Calculated properties

bare monoclinic ZrO2(-111), ordered monolayer of C6H6O (R-OH → RO* + H*, R = phenyl, H* on a surface anion), 2.25 molecules per nm², 1 per cell by rev-vdW-DF2 (remark: this kind of calculation missed its lab check; such tilts were far too large) => tilt of the tails from the surface normal 62 degrees